Calculated properties

crystal  space group  case  theory  remark  result
Hf0.25Zr0.75O2 (polar orthorhombic Pca2₁) doped with Sr on 6.25% of the cation sublattice and charge-balanced by vacancies on 3.12% of O sites  -  0 GPa, one Zr23Hf7Sr2O62 quasirandom supercell, spatially uniform +P to −P switching, cross-plane oxygen motion through Pbcm  HSE06 on r2SCAN+rVV10 geometries  not checked against measurements  polarization reversal barrier 147.3 meV per formula unit
fluorinated β-Ga2O3(010), with 11.6 F per nm²  -  ligand transfer F* + NbCl5 → Cl* + NbFCl4, which hands Cl to a top Ga atom (originally bonded to 3 F and 2 O), 1.37 nm² cell  ωB97M-V//r2SCAN+rVV10  not checked against measurements; the ligand ends on another atom; the surface is metastable, as it has a lower form  energy of the separated products relative to the most strongly bound state found 2.09 eV
As_2O≡Ga• near Al2O3 on cation-terminated In0.5Ga0.5As(001)  -  0.5 Å into the In0.5Ga0.5As from interface 1, the upper cation-terminated (001) face of In0.5Ga0.5As against Al2O3, total charge 0, reaction: among the atoms of Ga• + HCl, a step that breaks As-In, In-O, O-Al and Cl-H and forms In-O, In-Cl, Ga-H and Al-O  LC-ωPBE  one path at one site in one model; a more direct path may be much lower; not checked against measurements  activation energy of the reverse reaction 1.34 eV
tantalum  #229  randomly distributed F interstitials, concentration of 12.0 per 100 host sites, no thermal vibrations, isotropic average  PBEsol + Kubo-Greenwood  not checked against measurements; not fully relaxed  residual resistivity ρ0 72.9 μΩ-cm; residual electrical resistivity normalized by defect concentration 6.1 μΩ cm per % of sites
alpha-cristobalite SiO2 (101) surface carrying 4.9 × 10¹⁴ single silanols/cm²  -  band of the O-H stretch of weakly hydrogen-bonded OH bonded to Si (the higher in wavenumber of 2 such; 2 modes per cell) at the reacting site before the step O-H* + Si(nPr)Cl3 → O-SiCl3* + C3H8, slab model with a cell area of 1.6 nm²  r2SCAN+rVV10  not checked against measurements  IR intensity per cell with the field normal to the surface 8.9 km/mol
ordered Ga0.875Al0.125As  #216  Ti(Al) defect, ordered alloy  DFT-HSE06  this method missed its lab check on levels  ZPL energy for electron capture by the +1 charge state 1.15 eV; Franck–Condon shift for electron capture at charge +1 0.14 eV; average phonon energy for electron capture in charge state +1 28 meV; Huang–Rhys factor (lower bound) for electron capture in the +1 charge state 4.9; classical nonradiative multiphonon (NMP) barrier for electron capture in charge state +1 1.90 eV; vertical emission energy for radiative electron capture by the +1 state 1.01 eV
layered hexagonal GaN alloyed with Ca and Si (8.33% and 8.33% of the cation sublattice, respectively), flat layers imposed  -  εxx = εyy = +2% referred to the wurtzite phase's (0001) plane, one SQS realization, Ga40Ca4Si4N48  DFT-r2SCAN  not checked against measurements  cell parameter a 3.273 angstrom; c-axis length 4.852 angstrom
H diffusion along the coincidence interface of Ru(0001) with TiN(001)  -  16:11 supercell match, relative rotation 4.3°, with the strain (3.1% and -0.2%) applied to TiN  RPBE  the same calculation in r2SCAN missed its lab check; an idealized interface  E_segr vs the solute in its ground-state site in bulk Ru (<0 = bound) -0.13 eV
amorphous Ga-Zn oxide (Ga:Zn = 2:1)  -  Ga atom (bonded to 4 O; 3.80 Å from the defect) at an O vacancy (charge +2; the missing O was bonded to 2 Ga and 1 Zn; nearest metals Ga at 2.3 Å, Ga at 2.5 Å, Ga at 2.6 Å, Zn at 3.1 Å and Ga at 3.4 Å)  HSE06 on r2SCAN geometries  such values missed their lab check; a learned potential made the glass  ⁷¹Ga quadrupole coupling C_Q (eQV_zz/h) -16.7 MHz
zinc-blende indium phosphide  #216  W(In) defect, total magnetic moment 2 μB for q = +1 and 1 μB for q = 0  DD-r2SCAN  such values missed their lab check  energy released on relaxing charge state +1 from the equilibrium geometry of charge state 0 to its own 0.09 eV; Huang–Rhys factor S for relaxation in charge state +1 from the geometry of charge state 0 4.4; effective vibrational energy ħΩ of the charge +1 state along the +1/0 configuration coordinate 17 meV; energy released on relaxing charge state 0 from the equilibrium geometry of charge state +1 to its own 0.09 eV; Huang–Rhys factor S for relaxation in charge state 0 from the geometry of charge state +1 4.4; effective vibrational energy ħΩ of the charge 0 state along the +1/0 configuration coordinate 17 meV
hexagonal gallium nitride  -  Cd(Ga)–In(Ga) pair, charge 0, spin 1/2, about Cs symmetry, nucleus: In with 4 N at 2.10 to 2.11 Å, part of the defect, 5.15 Å from the atom with the most spin  DFT-HSE06  -  ¹¹⁵In nuclear quadrupole coupling constant 47.7 MHz; asymmetry of the EFG tensor 0.49; ∫(ρ↑ − ρ↓) dV over the atom's Voronoi cell 0.002 electrons; l = 0 projected spin population in the atom's PAW sphere -0.003 electrons; p-orbital spin population in the atom's PAW sphere 0.002 electrons; d-projected spin magnetization within the atom's PAW sphere 0.004 electrons
4H-SiC  -  Mn replacing C, 4H, C(k) site, charge state +1, 2 unpaired electrons, off-center Mn resembling an interstitial-vacancy pair, free-carrier scattering neglected, defect concentration 1×10²⁰ cm⁻³, directionally averaged  r2SCAN + T-matrix and Boltzmann transport  this method missed its lab check on dopants that give free carriers; the defect's scattering is probably a little low; leaves out scattering by the defect's spin or reorientation  lattice thermal conductivity (T = 300 K, boundary mean free path Λb = 20 nm) 21.8 W/(m K); lattice thermal conductivity (T = 300 K, boundary mean free path Λb = 100 nm) 41.2 W/(m K); lattice thermal conductivity (T = 300 K, boundary mean free path Λb = 1000 nm) 70.5 W/(m K)
AlSb  F-43m  recoiling Al atom, bonded to 4 Sb, 144-atom cell at 0 K, kicked along [-1 0.15 0.55], 46° from pointing at a bonded neighbour, on a line that passes 1.2 Å from the Sb atom 5.0 Å ahead, one trajectory after a recoil of 20.6 eV  RPBE on r2SCAN geometries  not checked against measurements  trajectory's peak potential energy above that of the defect-free crystal 16.03 eV
interstitial O near the interface of nitrided SiO2 on Si(110)  -  1.9 Å into the Si from interface 1, bonded to 2 Si at charge 0  HISS  one site in one model; shallow levels aren't counted  Fermi-level-independent charge state within the band gap of Si 0.00 e
Si(100)-(2×1) surface with all dimers doubly occupied by F (one per dimer atom)  -  one impact of a neutral 50 eV Ar atom, normal incidence aimed 1.28 Å from F and 1.26 Å from Si, the first 1.5 Å above the top and the second at the top, slab at 0 K  RPBE on r2SCAN geometries  not checked against measurements; not converged with the k-mesh; one trajectory, not a mean  post-impact energy of the relaxed slab and all species leaving it, kinetic energy excluded, with respect to the original slab and the isolated projectile 9.53 eV
SiH3SiH2 adsorbed on the Rh(211) surface precovered with 3.7 × 10^14 Si atoms/cm²  -  periodic surface cell of 1.07 square nanometres  r2SCAN+rVV10//rev-vdW-DF2  the same calculation in rev-vdW-DF2 missed its lab check on clean surfaces; a bond is so stretched that an adsorbate may be little more than its pieces; a pose with a barely broken bond is lower; an adsorbed state may be short-lived; the slab's lower magnetic state isn't used  formation energy with SiH4(g) and H2(g) as reference states -2.82 eV
Si2H6* + Br* → SiH3SiH2* + HBr* at the Si-terminated (10-12) facet of TaSi2 with 7.9 Br per nm² already preadsorbed  -  periodic surface cell of 1.53 square nanometres  RPBE//rev-vdW-DF2  the surface itself rearranges; it may split as it lands; the layer rearranges into a higher form than its reference, and a lower one may exist; an adsorbed state may be short-lived; the layer has a lower arrangement that the search missed; the barrier may be too high, as the path starts above the reactants' lowest state; may include a further rebuilding of the surface  activation barrier from reactants adsorbed at infinite separation 2.34 eV
the reaction AlCl3* → AlCl2* + Cl* on Mo(110)  -  -  r2SCAN+rVV10//rev-vdW-DF2  this method puts whole depositions too far uphill  energy change of the surface reaction, each species adsorbed on its own -0.43 eV
gaseous GaH2(NHtBu)  -  name: (tert-butylamido)dihydridogallium  binary-encounter-Bethe (BEB) theory on G0W0 levels//ωB97X-D3(BJ)  not checked against measurements  incident electron energy at maximum ionization cross section 74 eV
monoclinic hafnium oxide  -  Ca(Hf)–V(O) pair, O site with 3 Hf ligands, mean bond length 2.08 Å, net spin moment 0 μB when the charge is +2 and 1 μB when it is +1, metastable geometry at charge +2  HISS + one-dimensional multiphonon theory with HSE06 coupling  may be a broken-symmetry spin state; one charge is never the lowest (negative U); the host also self-traps holes; from an extrapolated curve; such values missed their lab check badly, and real capture can be far faster  direct nonradiative multiphonon hole capture cross section at T = 300 K, initial charge state +1 1.8e-17 cm²
bare Al(111)  -  ordered monolayer of the alkyne C10H18 (R-C≡CH → RCC* + ½ H2, R = octyl), 4.15 molecules per nm², 2 per cell  BEEF-vdW on rev-vdW-DF2 geometries  this kind of calculation missed its lab check; such changes were mostly too negative; a thicker slab binds a little more weakly  change in work function after coating (Δφ) -1.17 eV
Al(Me-amd)I2 adsorbed on Al/Cu-terminated η2-CuAl(001) (axes b < c < a)  -  Me-amd: N,N'-dimethylacetamidinate  detailed balance with unit sticking on optB88-vdW//rev-vdW-DF2  the same calculation in rev-vdW-DF2 missed its lab check on binding energies  log10(kd/s⁻¹) for desorption at 200 °C -9.1; log10(kd/s⁻¹) for desorption at 300 °C -3.7; log10(kd/s⁻¹) for desorption at 400 °C 0.0
nickel monoaluminide  #221  randomly distributed substitutional P on Al sites, 6.1 defects per 100 lattice sites, i.e. 12% of the Al sublattice  DFT-PBEsol  -  theoretical density 6.15 g/cc; ΔV/V0 vs. the defect-free crystal with equal site count (uncertainty ≥ 0.5 percentage points) -0.4 %
zircon-type hafnium silicate  -  vanadium on the Hf site, charge 0, spin 1/2, about D2d symmetry, nucleus: Si with 4 O at 1.63 Å, 2.94 Å from the atom with the most spin, mean of 2 alike  r2SCAN on HSE06 geometries  -  ∫(ρ↑ − ρ↓) dV over the atom's Voronoi cell 0.000 electrons